First-principles data

Compound; Space group; Functional; Remark; Formation energy [eV per atom]
In4Cu; Pm-3m; SOGGA; -; 0.2
TaNbBi2O10; Amm2; PBEsol; -; -1.6
Ni4MgSb; F-43m; PET-OMat-S (machine-learned potential); -; -0.1
Be2Cd2ZnHgS6; Cm; r2SCAN; -; -0.8
AuPd2W3Hf6; Cmmm; r²SCAN+D3(BJ); -; -0.3
Pt3Mn2; I4/mmm; PBEsol; not the ground state; -0.2
CuTi2B2; Cmmm; SOGGA; -; -0.7
Al2SrTe4; I422; HSE06; -; -1.0
TiZr4HfN6; P4mm; r2SCAN; -; -1.9
Ga2YLa; P4/mmm; rMS-RPBEl; -; -0.6
HfNb3Ru2N6; P3m1; r2SCAN; -; -0.6
TiNbAl6; Cmmm; r²SCAN-L; -; -0.4
CdCu2GeSe3S; P1; PET-OMat-S (machine-learned potential); -; -0.3
SrPtAs2; P2/m; HSE06; -; -1.0
In5Cu; P4/mmm; PET-OMat-S (machine-learned potential); -; 0.0
Mn3HgS2Te2; P3m1; PET-OMat-S (machine-learned potential); not the ground state; -0.2